{"compound": "B1 magnesium oxide", "system": "sodium atom occupying a magnesium lattice site (NaMg), charge 0, spin 1/2, about Cs symmetry, nucleus: Na with 6 O at 2.17 to 2.23 Å, part of the defect, 2.23 Å from the atom with the most spin", "method": "r²SCAN on HSE06 geometries", "remark": "HSE06, which gave the structure, may spread the hole too far; its structure isn't quite that of the measured centre; the isotropic part lacks core polarization", "²³Na isotropic hyperfine coupling constant [MHz]": -8.63, "²³Na dipolar hyperfine coupling T (A∥ = a_iso + 2T) [MHz]": 2.24}